First-principles data

crystal & space group & case & theory & result \\
\hline
ScCoB4 & Cmmm & spin-orbit: if heavy & r²SCAN & ω$_{log}$ 49.0 meV; r2SCAN λ⟨ω²⟩ with spin-orbit correction where applied 1109 meV² \\
Li$_3$PtGe$_2$ & I4$_1$/amd & - & PBEsol & ω$_{log}$ 13.8 meV; clean-limit London penetration depth 55 nm; superconducting coherence length in the clean limit 772 nm; λ × mean-squared phonon energy 221 meV² \\
ScV$_2$MoC$_3$H & R3m & - & PBEsol & ω$_{log}$ 39.4 meV; clean-limit London penetration depth 86 nm; superconducting coherence length in the clean limit 20 nm; superconducting gap variation over the Fermi surface 54 %; λ × mean-squared phonon energy 2080 meV² \\
CoNi$_4$Zn$_2$Si$_8$ & I4/m & spin-orbit: if heavy & r²SCAN & ω$_{log}$ 21.6 meV; London magnetic penetration depth of the defect-free crystal (r2SCAN plus any SOC correction) 46 nm; r2SCAN superconducting coherence length in the clean limit, including any spin-orbit correction 535 nm; relative width of the superconducting gap distribution on the Fermi surface in r2SCAN, with any spin-orbit coupling correction 43 %; r2SCAN λ⟨ω²⟩ with spin-orbit correction where applied 389 meV² \\